Computed values

gaseous Fe(acac), name: (acetylacetonato)iron
functional: r2SCAN-D4//ωB97X-D3(BJ)
remark: not checked against measurements; a ground state's spin is unsure
vertical ionization energy: 6.56 eV
adiabatic ionization energy: 6.19 eV
adiabatic electron affinity: 0.72 eV

gaseous Ge(NH2), name: amidogermanium
functional: ωB97M-V//ωB97X-D3(BJ)
remark: not checked against measurements
vertical ionization energy: 6.81 eV
adiabatic ionization energy: 6.76 eV
adiabatic electron affinity: 0.15 eV
anion vertical detachment energy: 0.45 eV

gaseous XeF2, name: xenon difluoride
functional: B2GP-PLYP-D3(BJ)//ωB97X-D3(BJ)
remark: not checked against measurements
vertical ionization energy: 12.23 eV
adiabatic ionization energy: 12.48 eV
vertical electron affinity: 0.55 eV
adiabatic electron affinity: 2.64 eV
anion vertical detachment energy: 4.59 eV

gaseous Hf(MeCp), name: (methylcyclopentadienyl)hafnium
functional: CCSD(T)//ωB97X-D3(BJ)
remark: not checked against measurements; spin-contaminated
vertical ionization energy: 6.09 eV
vertical electron affinity: 0.27 eV